Calculated properties

- cubic F1 Na3 O4 Se1 (P-43m): DFT-r2SCAN distance to the next valence band 0.00 eV
- monoclinic Au3 Bi4 (C2/m): r2SCAN+rVV10 colour CIELAB (L*) 92, colour CIELAB (a*) -1, colour CIELAB (b*) 1, colour CIELAB (C*) 2
- monoclinic Ag1 Ca1 La1 Se3 (P21/m): r2SCAN+rVV10 nearest neighbours (Ag–Se) 2.66 Å, nearest neighbours (La–Se) 2.99 Å, nearest neighbours (Ca–Se) 3.03 Å
- Na3LaPu2Te6 (C2/m): DFT-HSE06 calculated least direct gap 1.66 eV
- monoclinic Au3 Ca1 Mg9 (C2/m): DFT-r2SCAN permittivity at 633 nm (ε1) -17, permittivity at 633 nm (ε2) 13
- tetragonal ordered Ba0.5Sr0.5Te2 (P4/nbm): r2SCAN+rVV10 mean Bader charge (Ba) 1.39 e, mean Bader charge (Sr) 1.47 e, mean Bader charge (Te) -0.72 e
- ScPS4 (P21/c): r2SCAN+rVV10 electrons per atom (filled shells, Sc 3d) 1.6, electrons per atom (filled shells, P 3p) 2.8, electrons per atom (filled shells, S 3p) 4.6, band centre from the valence band top (filled shells, S 3p) -2.45 eV
- monoclinic C4H10N10O8P2Zn3 (C2/c): r2SCAN+rVV10 field gradient Vzz (P) -1.16 ×10²¹ V/m², field gradient's asymmetry (P) 0.56
- tetragonal I4 Pd1 Tl2 (P4/mmm): r2SCAN+rVV10 shifted to the HSE06 gap calculated onset above band gap 1.27 eV, onset of direct absorption at 10 per μm 2.75 eV, direct absorption at 589 nm 0.34 per μm, efficiency of an ideal solar cell 0.5 μm thick by direct absorption 8.8 %
- SiP2Se6 (R3): r2SCAN+rVV10 formation energy -0.20 eV/atom
- monoclinic Ca1 F8 Y2 (Cm): DFT-HSE06 calculated band gap 9.36 eV
- hexagonal F6 Fr2 Gd1 (P-62m): DFT-r2SCAN absorption of a small sphere in water (400 to 700 nm) 0.44 μm²/μm³, absorption of a small sphere in water (700 to 1350 nm) 5.3 μm²/μm³
- tetragonal K2 Pa1 S6 U1 (P4/mmm): r2SCAN+rVV10 hole mass (in the ab plane) 0.57 m_e, hole mass (along c) 0.74 m_e
- tetragonal Ag1 As1 Ga2 Se2 (I-4m2): r2SCAN+rVV10 shifted to the HSE06 gap refractive index at long wavelengths 2.91, electronic permittivity 8.48, refractive index at 589 nm 3.15, birefringence at long wavelengths 0.017, birefringence at 589 nm 0.217, onset of direct absorption at 1 per μm 0.94 eV
- tetragonal Al2 Hf1 Nb2 (P4/mbm): DFT-r2SCAN electrons per atom (filled shells, Hf 5d) 2.9, band centre from the Fermi level (filled shells, Hf 5d) -1.48 eV, electrons per atom (filled shells, Nb 4d) 4.4, band centre from the Fermi level (filled shells, Nb 4d) -1.55 eV, electrons per atom (filled shells, Al 3p) 2.2, band centre from the Fermi level (filled shells, Al 3p) -2.39 eV
- CuInO(PO4) (Pnma): DFT-r2SCAN field gradient Vzz (Cu) -11.7 ×10²¹ V/m², field gradient's asymmetry (Cu) 0.14, quadrupole coupling size (Cu) 62.2 MHz, highest NQR line (Cu) 31.2 MHz, field gradient Vzz (In) -6.12 ×10²¹ V/m², field gradient's asymmetry (In) 0.69
- tetragonal Mg1 Ni2 Sb2 Zr1 (I-42d): DFT-r2SCAN field gradient Vzz (Sb) -7.92 ×10²¹ V/m², field gradient's asymmetry (Sb) 0.78, quadrupole coupling size (Sb) 104 MHz, highest NQR line (Sb) 28.6 MHz
- rhombohedral Au1 Pd2 W1 (R-3m): DFT-r2SCAN colour CIELAB (L*) 81, colour CIELAB (a*) 2, colour CIELAB (b*) 1, colour CIELAB (C*) 3
- orthorhombic ordered ScHf0.25Zr0.75 (Pmn21): DFT-r2SCAN mean Bader charge (Sc) 1.01 e, mean Bader charge (Hf) -1.56 e, mean Bader charge (Zr) -0.83 e
- triclinic C13H8Co2MoO7 (P-1): r2SCAN+rVV10 electrons per atom (filled shells, C 2p) 2.5, band centre from the valence band top (filled shells, C 2p) -5.36 eV, electrons per atom (filled shells, O 2p) 4.4, band centre from the valence band top (filled shells, O 2p) -5.65 eV
- Ca4N2HBr (R-3m): DFT-HSE06 calculated least direct gap 3.25 eV, calculated band gap with spin-orbit coupling 3.25 eV
- tetragonal Ga2 Nb2 Y1 (I4/mmm): DFT-r2SCAN volume 19.6 Å³/atom
- monoclinic C24H34O6 (C2): r2SCAN+rVV10 nearest neighbours (C–H) 1.08 Å, nearest neighbours (C–O) 1.36 Å, nearest neighbours (C–C) 1.39 Å
- monoclinic lanthanum niobate (P2/c): DFT-r2SCAN electron density of states mass 3.2 m_e, effective density of conduction states at 300 K 1.4e+20 per cm³, distance to the next conduction band 0.05 eV, hole mass 2.3 m_e, hole density of states mass 2.3 m_e, effective density of valence states at 300 K 8.8e+19 per cm³